Computed values

r2SCAN+rVV10 gives Ge (germanium) [P2/m] a weighted surface energy γ̄ (Wulff shape) of 1.00 J m-2, a percentage area of the main crystallographic form in the equilibrium habit of 37 %, an equilibrium crystal shape (ECS) flatness of 1.45, an elongation of the equilibrium crystal shape of 1.05, a sphericity of the Wulff shape of 0.90 and a formation energy ΔE_f for a 5 nm crystallite of 0.237 eV/atom. As measured, Ge (Fd-3m) has a surface energy of 1.06 J/m² ({111} implied).

r²SCAN predicts that Ti20SbS36 [P-3m1] has a weighted surface energy γ̄ (Wulff shape) of 0.19 J m-2, a percentage area of the main crystallographic form in the equilibrium habit of 65 %, an equilibrium crystal shape (ECS) flatness of 4.48, an elongation of the equilibrium crystal shape of 1, a sphericity of the Wulff shape of 0.61 and a formation energy ΔE_f for a 5 nm crystallite of -1.458 eV/atom.

r2SCAN+rVV10 gives NaLa2CoZnB [P4/nmm] a weighted surface energy γ̄ (Wulff shape) of 0.51 J m-2, a percentage area of the main crystallographic form in the equilibrium habit of 68 %, an equilibrium crystal shape (ECS) flatness of 4.38, an elongation of the equilibrium crystal shape of 1, a sphericity of the Wulff shape of 0.66 and a formation energy ΔE_f for a 5 nm crystallite of -0.120 eV/atom.

r²SCAN gives Si [C2/m] a weighted surface energy γ̄ (Wulff shape) of 0.73 J m-2, a percentage area of the main crystallographic form in the equilibrium habit of 65 %, an equilibrium crystal shape (ECS) flatness of 3.44, an elongation of the equilibrium crystal shape of 1.04, a sphericity of the Wulff shape of 0.70 and a formation energy ΔE_f for a 5 nm crystallite of 0.263 eV/atom. When Si (Fd-3m) is measured, the surface energy is 1.23 J/m² ({111} implied).

r²SCAN predicts that Nb9Se2S2 [C2/m] has a weighted surface energy γ̄ (Wulff shape) of 0.63 J m-2, a percentage area of the main crystallographic form in the equilibrium habit of 65 %, an equilibrium crystal shape (ECS) flatness of 4.05, an elongation of the equilibrium crystal shape of 1.17, a sphericity of the Wulff shape of 0.64 and a formation energy ΔE_f for a 5 nm crystallite of -0.498 eV/atom.

r²SCAN gives Zr2TaPbC2 [P63/mmc] a weighted surface energy γ̄ (Wulff shape) of 1.64 J m-2, a percentage area of the main crystallographic form in the equilibrium habit of 27 %, an equilibrium crystal shape (ECS) flatness of 1.13, an elongation of the equilibrium crystal shape of 1, a sphericity of the Wulff shape of 0.93 and a formation energy ΔE_f for a 5 nm crystallite of -0.553 eV/atom.

r²SCAN predicts that P-Ti3AlC has a weighted surface energy γ̄ (Wulff shape) of 2.27 J m-2, a percentage area of the main crystallographic form in the equilibrium habit of 65 %, an equilibrium crystal shape (ECS) flatness of 1, an elongation of the equilibrium crystal shape of 1, a sphericity of the Wulff shape of 0.92 and a formation energy ΔE_f for a 5 nm crystallite of -0.397 eV/atom.

r²SCAN gives Li3Ni6Cu3Si4 [F-43m] a weighted surface energy γ̄ (Wulff shape) of 1.47 J m-2, an equilibrium crystal shape (ECS) flatness of 1, an elongation of the equilibrium crystal shape of 1, a sphericity of the Wulff shape of 0.95 and a formation energy ΔE_f for a 5 nm crystallite of -0.249 eV/atom.